Calculated properties

* ordered MgSn0.5Si0.5As2 [No. 82], Sb-for-Sn substitution (SbSn): DD-RSH-CAM transition level above valence band (+1/0) 1.58 eV, transition level below conduction band (+1/0) 0.49 eV, transition level above valence band (0/-1) 1.94 eV, transition level below conduction band (0/-1) 0.13 eV
* PbSe1−xSx (x = 0.244) [No. 225], configurationally random alloy: hybrid DFT (HSE06) calculated band gap 0.7 eV
* nickel(II) stannate [No. 161], (11-20) facet, terminated by O over 2 O, from the bulk band edges: r2SCAN+U electron affinity 5.6 eV
* M-yttrium orthoniobate, (110) facet, terminated by YO over O, from the bulk band edges: DFT (r2SCAN) electron affinity 1.5 eV
* Ba3Si2B6O16 [P-1], interstitial H, in the growth that favours it most: r2SCAN with HSE06 band edges formation energy with Fermi level in mid gap 1.90 eV
* Ba3V1.5P0.5O8 [No. 166], configurationally random alloy: DFT (r2SCAN) formation energy -3.1 eV/atom
* CrTiMoO6 [No. 102], (210) facet, terminated by 3 O over CrTiMo, from the bulk band edges: r2SCAN+U electron affinity 5.5 eV
* InxMo1−xP (x = 0.938) [No. 216], configurationally random alloy: hybrid DFT (HSE06) calculated band gap 0.7 eV
* L12 Cu3Ag, Ag–Cu antisite pair, charge: 0: DFT (r2SCAN) energy to exchange two nearby atoms -0.05 eV
* Sr2NiWO6 [I4/m], (100) surface, ending in O over O: r2SCAN+U outer atoms move out from slab middle (O) -0.19 Å
* 2H-molybdenum(IV) sulfide [No. 194], C interstitial (C_i): r2SCAN+rVV10 with HSE06 band edges zero phonon line (electron capture at charge 0) 0.79 eV, relaxation energy (electron capture at charge 0) 0.44 eV, mean phonon energy (electron capture at charge 0) 23 meV, lower bound on the Huang Rhys factor (electron capture at charge 0) 19.4, classical barrier to nonradiative capture (electron capture at charge 0) 0.07 eV
* Au2ZrAl [No. 225], (111) facet, terminated by half a layer of Al over Au: DFT (r2SCAN) surface energy 1.3 J/m2